Simulation summary

At the r2SCAN meta-GGA level, a neutral P-site vacancy (site 1 of 6) in In2Ga5P6As (P1, triclinic) (supercell size: 42 atoms) shows a mean outward shift of the defect site's first shell of neighbours of -0.234 Å and a largest shift of a host atom of 0.460 Å.
At the r2SCAN meta-GGA level, Bi substituting for As in Cu3AsS4 (I-42m) (1 in 4) shows a lattice constant a of 5.300 Å, a lattice constant c of 10.63 Å, a mean distance from the doped site to its 4 nearest neighbours of 2.574 Å and a change in volume per atom of 3.039 %.
According to DFT (PBEsol), Co2PtNi6 (C2/m, monoclinic) has a mean distance from Co to its 12 nearest neighbours of 2.498 Å.
At the r2SCAN meta-GGA level, the (100) Y2Ni2Ga surface (Immm, orthorhombic) (thickness t = 4.1 Å) shows a density of states within about 0.2 eV of the Fermi level of 1.006 states/eV per atom.